Simulation summary

[OFR2] orthorhombic MoSe3TaTe (Pmm2): density of states within about 0.4 eV of the Fermi energy = 0.611 states/eV per atom
[HISS] MnV2ZrO6 (R3) (remark: doubtful): calculated largest Eg near the Fermi energy = 3.571 eV